Relaxed structures from a DFT study of VN (Fm-3m); in tension along [110]

They can include metastable forms, forms that only their symmetry keeps from distorting, and reference structures, such as a clean host or a free molecule. Many lattices were held, and may come from another functional.

The crystal (VN), relaxed in r2SCAN with its tensile strain held at 1% and its other strains free:
{"group": "Immm", "cell": {"a": 2.887, "b": 2.928, "c": 4.092}, "sites": [["N", "2c", 0, 0, 0.5], ["V", "2a", 0, 0, 0]]}

The crystal (VN), relaxed in r2SCAN with its tensile strain held at 2.5% and its other strains free:
{"group": "Immm", "cell": {"a": 2.869, "b": 2.971, "c": 4.081}, "sites": [["N", "2c", 0, 0, 0.5], ["V", "2a", 0, 0, 0]]}

The crystal (VN), relaxed in r2SCAN with its tensile strain held at 5% and its other strains free:
{"group": "Immm", "cell": {"a": 2.837, "b": 3.044, "c": 4.061}, "sites": [["N", "2c", 0, 0, 0.5], ["V", "2a", 0, 0, 0]]}

The crystal (VN), relaxed in r2SCAN with its tensile strain held at 7.5% and its other strains free:
{"group": "Immm", "cell": {"a": 2.797, "b": 3.116, "c": 4.04}, "sites": [["N", "2c", 0, 0, 0.5], ["V", "2a", 0, 0, 0]]}

The crystal (VN), relaxed in r2SCAN with its tensile strain held at 10% and its other strains free:
{"group": "Immm", "cell": {"a": 2.76, "b": 3.189, "c": 4.018}, "sites": [["N", "2c", 0, 0, 0.5], ["V", "2a", 0, 0, 0]]}

The crystal (VN), relaxed in r2SCAN with its tensile strain held at 12.5% and its other strains free:
{"group": "Immm", "cell": {"a": 2.733, "b": 3.261, "c": 3.996}, "sites": [["N", "2c", 0, 0, 0.5], ["V", "2a", 0, 0, 0]]}

The crystal (VN), relaxed in r2SCAN with its tensile strain held at 15% and its other strains free:
{"group": "Immm", "cell": {"a": 2.713, "b": 3.333, "c": 3.974}, "sites": [["N", "2c", 0, 0, 0.5], ["V", "2a", 0, 0, 0]]}

The crystal (VN), relaxed in r2SCAN with its tensile strain held at 17.5% and its other strains free:
{"group": "Immm", "cell": {"a": 2.702, "b": 3.406, "c": 3.952}, "sites": [["N", "2c", 0, 0, 0.5], ["V", "2a", 0, 0, 0]]}

The crystal (VN), relaxed in r2SCAN with its tensile strain held at 20% and its other strains free:
{"group": "Immm", "cell": {"a": 2.691, "b": 3.478, "c": 3.933}, "sites": [["N", "2c", 0, 0, 0.5], ["V", "2a", 0, 0, 0]]}

The crystal (VN), relaxed in r2SCAN with its tensile strain held at 22.5% and its other strains free:
{"group": "Immm", "cell": {"a": 2.685, "b": 3.551, "c": 3.912}, "sites": [["N", "2c", 0, 0, 0.5], ["V", "2a", 0, 0, 0]]}

The crystal (VN), relaxed in r2SCAN with its tensile strain held at 25% and its other strains free:
{"group": "Immm", "cell": {"a": 2.683, "b": 3.623, "c": 3.891}, "sites": [["N", "2c", 0, 0, 0.5], ["V", "2a", 0, 0, 0]]}

The crystal (VN), relaxed in r2SCAN with its tensile strain held at 27.5% and its other strains free:
{"group": "Immm", "cell": {"a": 2.685, "b": 3.696, "c": 3.869}, "sites": [["N", "2c", 0, 0, 0.5], ["V", "2a", 0, 0, 0]]}

The crystal (VN), relaxed in r2SCAN with its tensile strain held at 30% and its other strains free:
{"group": "Immm", "cell": {"a": 2.687, "b": 3.768, "c": 3.852}, "sites": [["N", "2c", 0, 0, 0.5], ["V", "2a", 0, 0, 0]]}

The crystal (VN), relaxed in r2SCAN with its tensile strain held at 32.5% and its other strains free:
{"group": "Immm", "cell": {"a": 2.691, "b": 3.834, "c": 3.841}, "sites": [["N", "2d", 0, 0.5, 0], ["V", "2a", 0, 0, 0]]}

The crystal (VN), relaxed in r2SCAN with its tensile strain held at 35% and its other strains free:
{"group": "Immm", "cell": {"a": 2.696, "b": 3.82, "c": 3.913}, "sites": [["N", "2d", 0, 0.5, 0], ["V", "2a", 0, 0, 0]]}

The crystal (VN), relaxed in r2SCAN with its tensile strain held at 37.5% and its other strains free:
{"group": "Immm", "cell": {"a": 2.701, "b": 3.803, "c": 3.986}, "sites": [["N", "2d", 0, 0.5, 0], ["V", "2a", 0, 0, 0]]}

The crystal (VN), relaxed in r2SCAN with its tensile strain held at 42.5% and its other strains free:
{"group": "Immm", "cell": {"a": 2.712, "b": 3.778, "c": 4.131}, "sites": [["N", "2d", 0, 0.5, 0], ["V", "2a", 0, 0, 0]]}

The crystal (VN), relaxed in r2SCAN with its tensile strain held at 45% and its other strains free:
{"group": "Immm", "cell": {"a": 2.717, "b": 3.77, "c": 4.203}, "sites": [["N", "2d", 0, 0.5, 0], ["V", "2a", 0, 0, 0]]}

The crystal (VN), relaxed in r2SCAN with its tensile strain held at 47.5% and its other strains free:
{"group": "Immm", "cell": {"a": 2.722, "b": 3.759, "c": 4.276}, "sites": [["N", "2d", 0, 0.5, 0], ["V", "2a", 0, 0, 0]]}

The crystal (VN), relaxed in r2SCAN with its tensile strain held at 40% and its other strains free:
{"group": "Immm", "cell": {"a": 2.706, "b": 3.792, "c": 4.058}, "sites": [["N", "2d", 0, 0.5, 0], ["V", "2a", 0, 0, 0]]}

The crystal (VN), relaxed in PBEsol with its tensile strain held at 1% and its other strains free:
{"group": "Immm", "cell": {"a": 2.867, "b": 2.909, "c": 4.067}, "sites": [["N", "2c", 0, 0, 0.5], ["V", "2a", 0, 0, 0]]}

The crystal (VN), relaxed in PBEsol with its tensile strain held at 2.5% and its other strains free:
{"group": "Immm", "cell": {"a": 2.848, "b": 2.952, "c": 4.058}, "sites": [["N", "2c", 0, 0, 0.5], ["V", "2a", 0, 0, 0]]}

The crystal (VN), relaxed in PBEsol with its tensile strain held at 5% and its other strains free:
{"group": "Immm", "cell": {"a": 2.814, "b": 3.024, "c": 4.041}, "sites": [["N", "2c", 0, 0, 0.5], ["V", "2a", 0, 0, 0]]}

The crystal (VN), relaxed in PBEsol with its tensile strain held at 7.5% and its other strains free:
{"group": "Immm", "cell": {"a": 2.775, "b": 3.096, "c": 4.022}, "sites": [["N", "2c", 0, 0, 0.5], ["V", "2a", 0, 0, 0]]}

The crystal (VN), relaxed in PBEsol with its tensile strain held at 10% and its other strains free:
{"group": "Immm", "cell": {"a": 2.735, "b": 3.168, "c": 4.004}, "sites": [["N", "2c", 0, 0, 0.5], ["V", "2a", 0, 0, 0]]}

The crystal (VN), relaxed in PBEsol with its tensile strain held at 12.5% and its other strains free:
{"group": "Immm", "cell": {"a": 2.706, "b": 3.24, "c": 3.985}, "sites": [["N", "2c", 0, 0, 0.5], ["V", "2a", 0, 0, 0]]}

The crystal (VN), relaxed in PBEsol with its tensile strain held at 15% and its other strains free:
{"group": "Immm", "cell": {"a": 2.684, "b": 3.312, "c": 3.967}, "sites": [["N", "2c", 0, 0, 0.5], ["V", "2a", 0, 0, 0]]}

The crystal (VN), relaxed in PBEsol with its tensile strain held at 17.5% and its other strains free:
{"group": "Immm", "cell": {"a": 2.669, "b": 3.384, "c": 3.946}, "sites": [["N", "2c", 0, 0, 0.5], ["V", "2a", 0, 0, 0]]}

The crystal (VN), relaxed in PBEsol with its tensile strain held at 20% and its other strains free:
{"group": "Immm", "cell": {"a": 2.66, "b": 3.456, "c": 3.926}, "sites": [["N", "2c", 0, 0, 0.5], ["V", "2a", 0, 0, 0]]}

The crystal (VN), relaxed in PBEsol with its tensile strain held at 22.5% and its other strains free:
{"group": "Immm", "cell": {"a": 2.653, "b": 3.528, "c": 3.903}, "sites": [["N", "2c", 0, 0, 0.5], ["V", "2a", 0, 0, 0]]}

The crystal (VN), relaxed in PBEsol with its tensile strain held at 25% and its other strains free:
{"group": "Immm", "cell": {"a": 2.65, "b": 3.6, "c": 3.885}, "sites": [["N", "2c", 0, 0, 0.5], ["V", "2a", 0, 0, 0]]}

The crystal (VN), relaxed in PBEsol with its tensile strain held at 27.5% and its other strains free:
{"group": "Immm", "cell": {"a": 2.648, "b": 3.672, "c": 3.862}, "sites": [["N", "2c", 0, 0, 0.5], ["V", "2a", 0, 0, 0]]}

The crystal (VN), relaxed in PBEsol with its tensile strain held at 30% and its other strains free:
{"group": "Immm", "cell": {"a": 2.65, "b": 3.744, "c": 3.844}, "sites": [["N", "2c", 0, 0, 0.5], ["V", "2a", 0, 0, 0]]}

The crystal (VN), relaxed in PBEsol with its tensile strain held at 32.5% and its other strains free:
{"group": "Immm", "cell": {"a": 2.652, "b": 3.816, "c": 3.829}, "sites": [["N", "2c", 0, 0, 0.5], ["V", "2a", 0, 0, 0]]}

The crystal (VN), relaxed in PBEsol with its tensile strain held at 35% and its other strains free:
{"group": "Immm", "cell": {"a": 2.657, "b": 3.814, "c": 3.888}, "sites": [["N", "2d", 0, 0.5, 0], ["V", "2a", 0, 0, 0]]}

The crystal (VN), relaxed in PBEsol with its tensile strain held at 40% and its other strains free:
{"group": "Immm", "cell": {"a": 2.665, "b": 3.786, "c": 4.032}, "sites": [["N", "2d", 0, 0.5, 0], ["V", "2a", 0, 0, 0]]}

The crystal (VN), relaxed in PBEsol with its tensile strain held at 42.5% and its other strains free:
{"group": "Immm", "cell": {"a": 2.669, "b": 3.774, "c": 4.104}, "sites": [["N", "2d", 0, 0.5, 0], ["V", "2a", 0, 0, 0]]}

The crystal (VN), relaxed in PBEsol with its tensile strain held at 45% and its other strains free:
{"group": "Immm", "cell": {"a": 2.673, "b": 3.764, "c": 4.176}, "sites": [["N", "2d", 0, 0.5, 0], ["V", "2a", 0, 0, 0]]}

The crystal (VN), relaxed in PBEsol with its tensile strain held at 47.5% and its other strains free:
{"group": "Immm", "cell": {"a": 2.677, "b": 3.754, "c": 4.248}, "sites": [["N", "2d", 0, 0.5, 0], ["V", "2a", 0, 0, 0]]}

The crystal (VN), relaxed in PBEsol with its tensile strain held at 37.5% and its other strains free:
{"group": "Immm", "cell": {"a": 2.66, "b": 3.799, "c": 3.96}, "sites": [["N", "2d", 0, 0.5, 0], ["V", "2a", 0, 0, 0]]}

The crystal (VN), relaxed in RPBE with its tensile strain held at 1% and its other strains free:
{"group": "Immm", "cell": {"a": 2.916, "b": 2.958, "c": 4.134}, "sites": [["N", "2c", 0, 0, 0.5], ["V", "2a", 0, 0, 0]]}

The crystal (VN), relaxed in RPBE with its tensile strain held at 2.5% and its other strains free:
{"group": "Immm", "cell": {"a": 2.898, "b": 3.002, "c": 4.123}, "sites": [["N", "2c", 0, 0, 0.5], ["V", "2a", 0, 0, 0]]}

The crystal (VN), relaxed in RPBE with its tensile strain held at 5% and its other strains free:
{"group": "Immm", "cell": {"a": 2.867, "b": 3.075, "c": 4.102}, "sites": [["N", "2c", 0, 0, 0.5], ["V", "2a", 0, 0, 0]]}

The crystal (VN), relaxed in RPBE with its tensile strain held at 7.5% and its other strains free:
{"group": "Immm", "cell": {"a": 2.831, "b": 3.148, "c": 4.08}, "sites": [["N", "2c", 0, 0, 0.5], ["V", "2a", 0, 0, 0]]}

The crystal (VN), relaxed in RPBE with its tensile strain held at 10% and its other strains free:
{"group": "Immm", "cell": {"a": 2.794, "b": 3.221, "c": 4.058}, "sites": [["N", "2c", 0, 0, 0.5], ["V", "2a", 0, 0, 0]]}

The crystal (VN), relaxed in RPBE with its tensile strain held at 12.5% and its other strains free:
{"group": "Immm", "cell": {"a": 2.767, "b": 3.294, "c": 4.037}, "sites": [["N", "2c", 0, 0, 0.5], ["V", "2a", 0, 0, 0]]}

The crystal (VN), relaxed in RPBE with its tensile strain held at 15% and its other strains free:
{"group": "Immm", "cell": {"a": 2.748, "b": 3.368, "c": 4.016}, "sites": [["N", "2c", 0, 0, 0.5], ["V", "2a", 0, 0, 0]]}

The crystal (VN), relaxed in RPBE with its tensile strain held at 17.5% and its other strains free:
{"group": "Immm", "cell": {"a": 2.738, "b": 3.441, "c": 3.992}, "sites": [["N", "2c", 0, 0, 0.5], ["V", "2a", 0, 0, 0]]}

The crystal (VN), relaxed in RPBE with its tensile strain held at 20% and its other strains free:
{"group": "Immm", "cell": {"a": 2.728, "b": 3.514, "c": 3.97}, "sites": [["N", "2c", 0, 0, 0.5], ["V", "2a", 0, 0, 0]]}

The crystal (VN), relaxed in RPBE with its tensile strain held at 22.5% and its other strains free:
{"group": "Immm", "cell": {"a": 2.724, "b": 3.587, "c": 3.947}, "sites": [["N", "2c", 0, 0, 0.5], ["V", "2a", 0, 0, 0]]}

The crystal (VN), relaxed in RPBE with its tensile strain held at 25% and its other strains free:
{"group": "Immm", "cell": {"a": 2.721, "b": 3.66, "c": 3.926}, "sites": [["N", "2c", 0, 0, 0.5], ["V", "2a", 0, 0, 0]]}

The crystal (VN), relaxed in RPBE with its tensile strain held at 27.5% and its other strains free:
{"group": "Immm", "cell": {"a": 2.722, "b": 3.734, "c": 3.904}, "sites": [["N", "2c", 0, 0, 0.5], ["V", "2a", 0, 0, 0]]}

The crystal (VN), relaxed in RPBE with its tensile strain held at 30% and its other strains free:
{"group": "Immm", "cell": {"a": 2.725, "b": 3.807, "c": 3.887}, "sites": [["N", "2c", 0, 0, 0.5], ["V", "2a", 0, 0, 0]]}

The crystal (VN), relaxed in RPBE with its tensile strain held at 32.5% and its other strains free:
{"group": "Immm", "cell": {"a": 2.728, "b": 3.87, "c": 3.88}, "sites": [["N", "2d", 0, 0.5, 0], ["V", "2a", 0, 0, 0]]}

The crystal (VN), relaxed in RPBE with its tensile strain held at 40% and its other strains free:
{"group": "Immm", "cell": {"a": 2.745, "b": 3.825, "c": 4.1}, "sites": [["N", "2d", 0, 0.5, 0], ["V", "2a", 0, 0, 0]]}

The crystal (VN), relaxed in RPBE with its tensile strain held at 42.5% and its other strains free:
{"group": "Immm", "cell": {"a": 2.75, "b": 3.813, "c": 4.173}, "sites": [["N", "2d", 0, 0.5, 0], ["V", "2a", 0, 0, 0]]}

The crystal (VN), relaxed in RPBE with its tensile strain held at 45% and its other strains free:
{"group": "Immm", "cell": {"a": 2.756, "b": 3.803, "c": 4.246}, "sites": [["N", "2d", 0, 0.5, 0], ["V", "2a", 0, 0, 0]]}

The crystal (VN), relaxed in RPBE with its tensile strain held at 35% and its other strains free:
{"group": "Immm", "cell": {"a": 2.734, "b": 3.852, "c": 3.953}, "sites": [["N", "2d", 0, 0.5, 0], ["V", "2a", 0, 0, 0]]}

The crystal (VN), relaxed in RPBE with its tensile strain held at 37.5% and its other strains free:
{"group": "Immm", "cell": {"a": 2.739, "b": 3.838, "c": 4.027}, "sites": [["N", "2d", 0, 0.5, 0], ["V", "2a", 0, 0, 0]]}
